{"compound": "β-Si3N4", "space_group": "P63/m", "system": "C on Si's site, charge -3, spin 1/2, about C1 symmetry, nucleus: N with 3 Si at 1.66 to 1.89 Å, 2.51 Å from the atom with the most spin", "method": "r²SCAN on HSE06 geometries", "remark": "this charge is never the stable one; in a test radical the isotropic part was over 25% off the all-electron value", "isotropic ¹⁴N hyperfine coupling a [MHz]": 8.64, "axial ¹⁴N hyperfine coupling b (A∥ = a + 2b) [MHz]": 2.12}